Simulation summary

Compound; Case; Theory; Remark; log10 of the first-order rate constant for reaction of the adsorbed species, in s⁻¹, at 250 °C
Si(110) covered by a monolayer of hydrogen (one atom bound to each uppermost Si); reaction MoCl5 → MoCl4* + Cl* (opening one of the surface's Si-Si bonds), 10 Pa gas pressure, 1.25 nm² cell; transition-state theory on optB88-vdW//r2SCAN+rVV10; "r2SCAN+rVV10 missed its lab check on sticking probabilities; a higher saddle may lie on the way; a spin crossing wasn't calculated; other bonds change too; with estimated vibrations"; -1.2
a-MoO3 with 4.1 OH/nm² (Mo native oxide model); reaction O-H* + Mo(C6H6)2 → O-Mo(C6H6)(C6H6·H)*, 10 Pa gas pressure, 1.46 nm² cell; transition-state theory on rev-vdW-DF2//r2SCAN+rVV10; "this method missed its lab check on sticking probabilities; a higher saddle may lie on the way; a lower path may exist; a structure isn't fully relaxed; an unconfirmed saddle; an upper limit; one patch of a glass that a learned potential made; with estimated vibrations"; 4.8
amorphous HfO2 with 6.7 OH per 100 Å² of surface; "reaction [C2H4S2]H* + HfCl4 → [C2H4S2]HfCl3* + HCl at a full inhibitor layer of 1,2-ethanedithiol (bound by ethanedithiol + OH* → C2H5S2* + H2O; 3.3 per nm²), less one molecule per cell,, 10 Pa gas pressure, 1.19 nm² cell"; transition-state theory on optB88-vdW//r2SCAN+rVV10; "not checked against measurements; one patch of a glass that a learned potential made; with estimated vibrations"; 2.3
clean Co(0001) surface; "reaction Ru(tmm)(CO)3 → C7H5O3Ru* + H* (by C-H scission; Ru(tmm)(CO)3 = tricarbonyl(trimethylenemethane)ruthenium) at a full inhibitor layer of trimethoxy(propyl)silane (bound by Si(nPr)(OMe)3 → SiC6H15O3* + ½ H2; 1.4 per nm²), 10 Pa gas pressure, 1.47 nm² cell"; transition-state theory on r2SCAN+rVV10; "not checked against measurements; from a constrained structure, not a true saddle; the inhibitors move aside, over an unknown barrier; the rate leaves out the wait in a deeper state, so may be far too fast; the top may be a constrained point on the way into the layer; with estimated vibrations"; 9.5
clean Mo(110) surface; "reaction Si(NCO)4 → Si(NCO)3* + NCO* at a full inhibitor layer of aniline (bound by aniline → C6H6N* + ½ H2; 2.6 per nm²), 10 Pa gas pressure, 1.54 nm² cell"; transition-state theory on rev-vdW-DF2//r2SCAN+rVV10; "not checked against measurements; an unconfirmed saddle; with estimated vibrations"; -7.4
Co native oxide surface model: wurtzite CoO(0001), 5.7 OH/nm², all bridging; "reaction O-H* + Ru(tmm)(CO)3 → O-Ru(CO)3(tmm·H)* (Ru(tmm)(CO)3 = tricarbonyl(trimethylenemethane)ruthenium) at a full inhibitor layer of (dimethylamino)trimethylsilane (bound by SiMe3(NMe2) + H* → SiC3H9* + C2H7N; 2.8 per nm²), 10 Pa gas pressure, 1.40 nm² cell"; transition-state theory on rev-vdW-DF2//r2SCAN+rVV10; "not checked against measurements; from a constrained structure, not a true saddle; this method nearly closes the oxide's gap; with estimated vibrations"; -33.4
Ge(100)-(2×1), with one H on each dimer atom; "reaction Ru(EtCp)2 → Ru(EtCp)* + EtCp* (with further changes of bonds; Ru(EtCp)2 = bis(ethylcyclopentadienyl)ruthenium), 1.28 nm² cell, gas at 10 Pa"; transition-state theory on rev-vdW-DF2//r2SCAN+rVV10; "this method missed its lab check on sticking probabilities; a lower path may exist; other bonds change too; with estimated vibrations"; -14.9
bare TiN(100); "reaction ZrCp(NMe2)3 → C11H22N3Zr* + H* (by C-H scission, with the H going to the surface's N; ZrCp(NMe2)3 = (cyclopentadienyl)tris(dimethylamido)zirconium), 1.16 nm² cell, gas at 10 Pa"; transition-state theory on rev-vdW-DF2//r2SCAN+rVV10; "this method missed its lab check on sticking probabilities; crowded by its periodic images; with estimated vibrations"; 1.0
methylated amorphous SiO2 (a model of SiOCH), with 2.8 Si-CH3 and 1.4 OH per nm², carrying the product of O-H* + Mo(PhEt)2 → O-Mo(PhEt)(PhEt·H)*; reaction Mo(PhEt)(PhEt·H)* + H2 → Mo(PhEt·H)(H2)* + PhEt (with the co-reactant's H-H bond parted), 10 Pa gas pressure, 1.45 nm² cell; transition-state theory on optB88-vdW//r2SCAN+rVV10; "not checked against measurements; a lower path may exist; an approximate top, which may be no true saddle; its electronic state is in doubt; one patch of a glass that a learned potential made; the precursor's own reaction is doubtful; the slab may have a lower form; with estimated vibrations"; -1.0
clean W(110) surface; "reaction [C6H5N]H* + Ru(EtCp)2 → [C6H5N]Ru(EtCp)* + EtCpH (Ru(EtCp)2 = bis(ethylcyclopentadienyl)ruthenium) at a full inhibitor layer of aniline (bound by aniline → C6H6N* + ½ H2; 2.7 per nm²), 10 Pa gas pressure, 1.48 nm² cell"; transition-state theory on rev-vdW-DF2//r2SCAN+rVV10; "not checked against measurements; an upper limit; with estimated vibrations"; -16.8
β-phase Si3N4 (0001) facet with areal densities [Si-H] = 6.0 nm⁻² and [NH] = 6.0 nm⁻²; reaction Si-H* + Hf(NMe2)4 → Si-NMe2* + HfH(NMe2)3 (Hf(NMe2)4 = tetrakis(dimethylamido)hafnium), 10 Pa gas pressure, 1.50 nm² cell; transition-state theory on rev-vdW-DF2//r2SCAN+rVV10; "this method missed its lab check on sticking probabilities; with estimated vibrations"; -2.6
clean Ru(0001) surface; "reaction [C5H6O2]H* + HfCpCl3 → [C5H6O2]Hf(C5H5)Cl2* + HCl (HfCpCl3 = trichloro(cyclopentadienyl)hafnium) at a full inhibitor layer of acetylacetone (enol) (bound by Hacac → C5H7O2* + ½ H2; 2.5 per nm²), 10 Pa gas pressure, 1.57 nm² cell"; transition-state theory on r2SCAN+rVV10; "not checked against measurements; from a constrained structure, not a true saddle; the products lie above the transition state; with estimated vibrations"; 7.0